Computed values

low-density a-InGaZnO4 model with ρ = 4.75 g·cm⁻³, O atom (bonded to 1 In and 2 Ga; 2.49 Å from the defect) at interstitial H (charge -1; as H on metal; nearest metals Zn at 1.6 Å, In at 2.1 Å, Zn at 2.1 Å, Ga at 3.0 Å and In at 3.2 Å); HSE06 on r2SCAN geometries (remark: such values missed their lab check; a learned potential made the glass; usually not the lowest form at this charge); ¹⁷O C_Q 5.16 MHz